Computed values

HSE06 hybrid DFT gives an O vacancy with added 2 F near the interface of SiO2 on the polar faces of 4H-SiC (0.7 Å into the amorphous SiO2 from interface 2, the C face, (000-1), of 4H-SiC against SiO2) (remark: one site in one model; its depth differs with its charge; not checked against measurements) a binding energy (positive if bound) relative to 2 separate atoms of interstitial F 7.3 Å into the 4H-SiC (Fermi level at the CBM of 4H-SiC) of 7.21 eV.